Computed values

With GGA-PBEsol, we obtain for selenium incorporated on the nitrogen sublattice (Se(N)) (6-fold site) in La1 N2 O1 Ta1 (Fmmm) (1 out of 12) a lattice parameter a of 7.881 angstrom, a lattice parameter b of 7.941 angstrom, a lattice parameter c of 8.616 angstrom, an average bond length at the dopant site (2 nearest neighbors) of 2.410 angstrom and a relative change in mean atomic volume of 4.319 %.
Calculations on Cl12 Cs1 Pt2 Rb3 (P-4m2) with MACE-MPA-0 (machine-learned potential) yield an E_form of -1.4 eV atom⁻¹.
Calculations on tetragonal SrHfO3 (I4/mcm) with r²SCAN yield an E_form of -3.7 eV atom⁻¹. When SrHfO3 (monoclinic) is measured, the formation enthalpy is -1827 kJ/mol, or -3.787 eV/atom.
Calculations on the neutral zirconium vacancy (V(Zr)) (site 1 of 2) in Hf1 O8 Zr3 (I-42m) (24-atom cell, chemical potentials of the pure elements) with PET-OMat-S (machine-learned potential) yield a defect formation energy of 16.0 eV.
With r²SCAN, we obtain for a neutral Cd-on-Te antisite in zinc-blende CdTe (F-43m) (32-atom cell) (remark: doubtful) a cell spin magnetic moment of 2 μ_B.
Calculations on BiSbSeTe2 (R3m) with HSE06@PBE (remark: doubtful: the gap is so narrow that the bands may be crossed or inverted) yield a calculated Eg of 0.0 eV.
Calculations on Cd4 S1 Se2 Te2 Zn1 (Cm) with GGA-PBE yield a mean Zn–neighbor distance (4 nearest neighbors) of 2.507 angstrom and a mean Cd–neighbor distance (4 nearest neighbors) of 2.746 angstrom.
With GGA-PBE, we obtain for gallium incorporated on the manganese sublattice (Ga(Mn)) in Mn1 O3 Zr1 (R3c) (1 out of 8) a lattice parameter a of 5.395 angstrom, a lattice parameter c of 14.58 angstrom, an average bond length at the dopant site (6 nearest neighbors) of 2.077 angstrom and a relative change in mean atomic volume of -0.464 %.
With HSE, we obtain for a 2D slab of Al2 Ga1 In1 Se4 (remark: doubtful: it includes the strain energy of another functional's geometry) a mixing energy relative to isostructural In3GaSe4 and Al3GaSe4 sheets of -8.431 meV/atom.
Calculations on Bi1 O8 P2 Sb1 (Pm) with SevenNet-l3i5 (machine-learned potential) yield a highest zone-center phonon frequency of the computed cell of 1026 cm-1.
With GGA-PBEsol, we obtain for a Hf1 N2 Ti1 Zr2(010) slab (Amm2) (11.4 Å thick layer) a work function φ of 3.4 eV.
Calculations on S1 Zn1 (Cm) with GGA-PBEsol yield a lattice parameter a of 6.558 angstrom, a lattice parameter b of 3.786 angstrom and a lattice parameter c of 21.81 angstrom.
Calculations on Li1 Pd1 (P-6m2) with GGA-PBEsol yield an electronic density of states near the Fermi level (within about 0.2 eV) of 0.324 states/eV per atom and a ⟨vF⟩ of 7.491 10⁵ m/s.
Calculations on Al substituting for Si in Si2N2O (Cmc21) (1 in 12) with GGA-PBEsol (remark: doubtful: it includes the strain energy of another functional's geometry) yield a substitution energy of 1.9 eV.
Calculations on an As1 Ga1 In2 P2(010) slab (Imm2) (18.4 Å thick layer) with HSE06@PBE yield a calculated Eg of 1.4 eV.
Calculations on a neutral O vacancy (6-fold site) in tetragonal SrTiO3 (I4/mcm) (40-atom cell, from the pure elements) with MACE-MPA-0 (machine-learned potential) (remark: doubtful) yield a defect formation energy of 4.8 eV.
With PBE+D3(BJ), we obtain for the (100) surface of rutile GeO2 (P42/mnm) (11.1 Å film) an E_vac − E_CBM of 6.2 eV.
Calculations on a Hf1 O4 Sn1(010) slab (P21/c) (7.2 Å thick layer) with SevenNet-l3i5 (machine-learned potential) yield a specific surface energy of 1.2 J/m2.
With GGA-PBE, we obtain for N4 Nb1 Ta3 (C2) an E_form of -1.1 eV atom⁻¹.
With PBE+D3(BJ), we obtain for a neutral H interstitial in γ-GaSe (R3m) (28-atom cell) a largest host-atom relaxation distance of 0.540 angstrom.
Calculations on Bi3 Pd2 Pt1 (R-3c) with GGA-PBEsol yield an E_form of -0.3 eV atom⁻¹.
With PBE+D3(BJ), we obtain for the neutral selenium vacancy (V(Se)) (site 2 of 2) in ε-InSe (simulation box of 32 atoms) a mean radial displacement of the defect's first coordination shell (positive outward) of -0.267 angstrom and a largest host-atom relaxation distance of 0.271 angstrom.
Calculations on Hf4 N5 Ti1 (I4/mmm) with GGA-PBEsol (remark: without LO-TO splitting) yield a maximum zone-center phonon frequency (no LO-TO splitting) of 643 cm-1.
Calculations on a Ga5 P4 Sb1(100) slab (Imm2) (6.0 Å thick layer) with HSE06@PBE yield a calculated minimum vertical band gap of 1.190 eV.